Simulation summary

* BaCaZn2Ge2 (P-3m1): GGA-PBEsol enthalpy of formation -0.54 eV per atom
* MgBiSbF12 (P1), (001) in-plane biaxial strain of +1.5%: HSE12 calculated band-gap energy 5.60 eV